| Formula | Symmetry | Theory | Remark | E_mix (ref. V5B2Si and V5B2Pb, both I4/mcm) [meV per atom] |
|---|---|---|---|---|
| V10B4PbSi | I422 | LAK | doubtful: it includes the strain energy of another functional's geometry | 24.02 |